DFT results

[r2SCAN-D4//ωB97X-D3(BJ)] gaseous Mo(CO)3(PH3), name: tricarbonyl(phosphine)molybdenum (remark: not checked against measurements): vertical IP = 7.90 eV, IE_ad = 7.67 eV, EA (vertical) = 1.15 eV, electron affinity (adiabatic) = 1.35 eV, VDE of the anion = 1.38 eV
[r2SCAN-D4//ωB97X-D3(BJ)] gaseous GaMe(SMe), name: (methanethiolato)(methyl)gallium (remark: not checked against measurements): vertical IP = 7.43 eV, IE_ad = 6.48 eV, EA (vertical) = 1.02 eV, electron affinity (adiabatic) = 1.50 eV, VDE of the anion = 1.82 eV